Calculated properties

## L10 manganese aluminum
TPSS results
magnetic moment: 1.2 μ_B/atom